Computed values

We ran DFT (r2SCAN) on LaY5Al2O12 (Cm) (+2.25% shear strain between [001] and [010]) (remark: doubtful) and found that its hole mass (harmonic mean over directions) is 1.986 m_e.
When wurtzite ZnO (P63mc) (uniaxial strain ε = +2.4% along [0001]) is calculated with DFT (PBEsol), the lowest optical phonon at the zone centre (negative if imaginary) is 88.53 cm⁻¹.
When Li9 N1 P2 (R-3m) (-1.5% (10-10) biaxial strain) is calculated with DFT (PBEsol) (remark: doubtful), the mean electron effective mass is 0.36 electron masses.
We ran WC on Au9 In1 Sn2 (P2) (+3.6% (001) biaxial strain) and found that its density of states within about 0.4 eV of the Fermi level is 0.333 states/eV per atom.
When CdZnW2O8 (P2) (-0.8% biaxial strain in the (100) plane) is calculated with DFT (PBE), the volume is 12.2 Å³ per atom.
We ran DFT (PBEsol) on Cd4 Mg1 S6 Zn1 (P3m1) and found that its volume is 23.5 Å³ per atom.
When Al1 Ga2 O6 Sc1 (R3) is calculated with DFT (PBE), the density is 5.030 g/cm³, the mean distance to the nearest neighbour is 1.937 Å, the lattice constant a is 5.066 Å, the lattice constant c is 13.70 Å and the mean distance from the Ga site to its 6 nearest neighbours is 2.035 Å.
We ran DFT (LDA) on Ba1 Cs1 I3 (Pm-3m) and found that its calculated band gap is 3.14 eV.